{"formula": "MnN", "sg": "I4/mmm", "case": "+2% biaxial strain in the (100) plane", "xc": "PBEsol+DMFT", "maximum dynamically screened moment of a d shell in the paramagnetic state [μB]": 3.492, "maximum equal-time d-shell moment [μB]": 3.707}
{"formula": "Hf4CrN4", "sg": "I4/m", "xc": "PBEsol+DMFT", "maximum dynamically screened moment of a d shell in the paramagnetic state [μB]": 0.868, "maximum equal-time d-shell moment [μB]": 2.165, "quasiparticle mass renormalisation": 1.769}
{"formula": "AlCl₄I₂V", "sg": "C2/m", "case": "at the lattice parameters of VCrCl₄I₂", "xc": "PBEsol+DMFT", "maximum dynamically screened moment of a d shell in the paramagnetic state [μB]": 2.064, "maximum equal-time d-shell moment [μB]": 2.311}
{"formula": "paramelaconite (Cu₄O₃)", "case": "uniaxial strain ∥ [100]: -0.75%", "xc": "PBEsol+DMFT", "maximum dynamically screened moment of a d shell in the paramagnetic state [μB]": 0.841, "maximum equal-time d-shell moment [μB]": 0.945}
{"formula": "Cr₂LaSi₂", "sg": "I4/mmm", "case": "uniaxial strain ∥ [110]: -1.6%", "xc": "PBEsol+DMFT", "maximum dynamically screened moment of a d shell in the paramagnetic state [μB]": 2.166, "maximum equal-time d-shell moment [μB]": 2.868}
{"formula": "H2Mn2O3", "sg": "P-3m1", "case": "on the lattice of H2Zn2O3", "xc": "PBEsol+DMFT", "maximum dynamically screened moment of a d shell in the paramagnetic state [μB]": 4.840, "maximum equal-time d-shell moment [μB]": 4.855}
{"formula": "Ni2AuSn4", "sg": "R-3m", "case": "+1.2% biaxial strain in the (11-20) plane", "xc": "PBEsol+DMFT", "maximum dynamically screened moment of a d shell in the paramagnetic state [μB]": 0.028, "maximum equal-time d-shell moment [μB]": 0.955, "quasiparticle mass renormalisation": 1.119}
{"formula": "InMoN₂", "sg": "Pmm2", "xc": "PBEsol+DMFT", "maximum dynamically screened moment of a d shell in the paramagnetic state [μB]": 0.136, "maximum equal-time d-shell moment [μB]": 1.682, "quasiparticle mass renormalisation": 1.093}